According to r²SCAN+rVV10, C22H20Mn2N4O12P2 [P-1, no. 2] has an elastic stiffness C45 of 1.5 GPa, an elastic stiffness C46 of -1.0 GPa and an elastic stiffness C56 of 0.3 GPa.